formula, system, method, result
intermediate (IM) on the aqueous-phase pathway for Ti–O bond breaking by H3PO4 in the Ti(OH)3-OTi(OH)3 cluster model of TiO2, "4 further explicit waters, etchant at 1 mol/L, a path on which the metal first binds the new group; at this point: with the bond whole and a new group other than water on the metal", ωB97M-V/SMD//B3LYP-D4, Wiberg index of the scissile Ti–O bond to the leaving group 0.85; intrinsic atomic orbital (IAO) charge on the Ti center 1.47 e; intrinsic atomic orbital (IAO) charge of the departing oxygen -0.70 e
transition state for aqueous cleavage of the Ti-O bond in the Ti(OH)F2-OTi(OH)3 cluster model of TiO2 by OH⁻, "3 further explicit waters, etchant at 1 mol/L, hydrolysis; at this point: Ti-O breaks", ωB97M-V/SMD//B3LYP-D4, Wiberg index of the scissile Ti–O bond to the leaving group 0.06; intrinsic atomic orbital (IAO) charge on the Ti center 1.45 e; intrinsic atomic orbital (IAO) charge of the departing oxygen -0.85 e
transition state 2 for aqueous-phase rupture of the Ti–O bond by F⁻ in a Ti(OH)3-OTi(OH)3 cluster representing TiO2, "6 further explicit waters, etchant at 1 mol/L, a path on which the metal first binds the new group; at this point: Ti-O breaks", ωB97M-V/SMD//B3LYP-D4, Wiberg index of the scissile Ti–O bond to the leaving group 0.10; intrinsic atomic orbital (IAO) charge on the Ti center 1.48 e; intrinsic atomic orbital (IAO) charge of the departing oxygen -0.69 e
second intermediate state on the reaction path for Ti–O bond rupture by H3PO4 in water-solvated TiF3-OTi(OH)3 (cluster model for TiO2), "3 further explicit waters, etchant at 1 mol/L, a path on which the metal first binds the new group; at this point: with the bond whole and a new group other than water on the metal", ωB97M-V/SMD//B3LYP-D4, Wiberg index of the scissile Ti–O bond to the leaving group 0.48
"saddle point for acidic hydrolysis of the Ti-O bond in Ti(OH)F2-OTi(OH)3, a cluster model of TiO2, by H3O⁺ in water", "3 further explicit waters, etchant at 1 mol/L, hydrolysis; at this point: Ti-O breaks", ωB97M-V/SMD//B3LYP-D4, Wiberg index of the scissile Ti–O bond to the leaving group 0.03; intrinsic atomic orbital (IAO) charge on the Ti center 1.61 e; intrinsic atomic orbital (IAO) charge of the departing oxygen -0.73 e